First-principles data

Q: What does DD-r²SCANH+SOC give for O5 P1 Ta1 (No. 129) (on the lattice of TaSbO5)?
A: The theoretical minimum direct band gap is 5.606 eV.